DFT results

## columbite-type stannic oxide
r²SCAN with independent particles and G0W0's gap, where absorption reaches 1 per μm results
absorption onset (α = 1 μm⁻¹): 3.73 eV